Simulation summary

Q: What does DFT-PBEsol give for MnGeSb2TeSe4 (space group No. 8)?
A: The magnetization M is 0.5 Bohr magnetons per atom.

Q: What does DFT (LDA) give for CoFe (space group Cmmm) (+2.25% uniaxial strain along [001])?
A: The magnetization M is 2.2 Bohr magnetons per atom.
Experimentally, unstrained CoFe (ordered CsCl type, Pm-3m) has a saturation moment per atom of 2.5 μB (298 K, atomically ordered, approximate value).

Q: What does DFT-PBE give for the potassium manganese oxide K2Mn2O3 (space group No. 14) ((100)-plane biaxial strain: -1.5%)?
A: The magnetization M is 1.4 Bohr magnetons per atom.

Task: estimate the DFT-PBEsol result for CoNiIn2 (space group P4/mmm) (-1.6% biaxial strain in the (001) plane).
Answer: magnetization M 0.1 Bohr magnetons per atom

Q: What does revPBE give for the chromium manganese zinc carbide Cr3Mn3Zn2C2 (space group No. 115)?
A: The magnetization M is 1.2 Bohr magnetons per atom.

Task: estimate the BLYP result for the Mn-Co-Ni compound MnCoNi2 (space group No. 47) (ε_[010] = -0.75%, uniaxial).
Answer: magnetization M 1.5 Bohr magnetons per atom

Task: estimate the PBE+U result for Sr2LuFeO5 (space group Ima2).
Answer: magnetization M 0.0 Bohr magnetons per atom

Q: What does DFT-PBE give for Mn2Co4GeSb (space group No. 166) ((0001)-plane biaxial strain: -2%)?
A: The magnetization M is 1.4 Bohr magnetons per atom.

Q: What does DFT (LDA) give for the manganese lead phosphide Mn2PbP2 (space group No. 194)?
A: The magnetization M is 0.9 Bohr magnetons per atom.

Task: estimate the SCAN result for L10 MnPd (+3% [100]/[001] shear strain).
Answer: magnetization M 0.0 Bohr magnetons per atom

Q: What does DFT-PBE give for the hafnium manganese tin germanide HfMn6Sn4Ge2 (space group No. 191)?
A: The magnetization M is 0.9 Bohr magnetons per atom.

Q: What does DFT-PBE give for the Fe-Co-Pt-Ni compound Fe6Co6PtNi (space group No. 99) (ε_[100] = +1.5%, uniaxial)?
A: The magnetization M is 2.0 Bohr magnetons per atom.

Task: estimate the DFT-HSE06 result for PrBi2O4I (space group P4/mmm) (at 16 GPa).
Answer: magnetization M 0.2 Bohr magnetons per atom

Task: estimate the DFT-PBEsol result for the Y-Mn-Ni-Pb compound Y2MnNiPb2 (space group No. 115).
Answer: magnetization M 0.7 Bohr magnetons per atom

Task: estimate the DFT-PBEsol result for the Fe-Ir-Pd compound Fe2IrPd (space group No. 123) (remark: not the ground state).
Answer: magnetization M 1.5 Bohr magnetons per atom

Task: estimate the DFT-PBE result for CoAl (space group R-3m).
Answer: magnetization M 0.3 Bohr magnetons per atom